DFT results

According to DD-PBE0 on HSE06 geometries, an iron-for-silicon substitution in 4H-silicon carbide (4H polytype, charge 0, spin 2, on the hexagonal site of Si, about Cs symmetry, nucleus: C with 3 Si at 1.85 to 1.86 Å and 1 Fe at 1.98 Å, 1.98 Å from the atom with the most spin) has a carbon-13 contact hyperfine coupling of 6.31 MHz, an anisotropic ¹³C HFC A_aniso (A∥ = A_iso + 2A_aniso) of 4.19 MHz and a spin-up minus spin-down electron count in the atom's Voronoi cell of 0.168 electrons. At the PBEsol on HSE06 geometries level, nitrogen in an interstitial position in cubic diamond (carbon) (charge 0, spin 1/2, about C2v symmetry, nucleus: C with 4 C at 1.50 to 1.55 Å, 2.22 Å from the atom with the most spin, mean of 4 alike) shows a carbon-13 contact hyperfine coupling of 35.2 MHz, an anisotropic ¹³C HFC A_aniso (A∥ = A_iso + 2A_aniso) of 3.67 MHz and a spin-up minus spin-down electron count in the atom's Voronoi cell of 0.032 electrons.